Compound, Case, Functional, d_min(Ru–Ru) [angstrom], Largest bonded Ru–Ru distance [angstrom], Ruthenium–nitrogen bond distance to the adsorbate [angstrom]
bare Ru(0001) slab, "surface Ru atom (bonded to 9 Ru, and to N of the adsorbate; 0.1 Å above the adsorbate-free surface's top heavy atom) beside intact adsorbed HNEtMe, coverage 0.99 per nm²", r2SCAN+rVV10, 2.62, 2.73, 2.24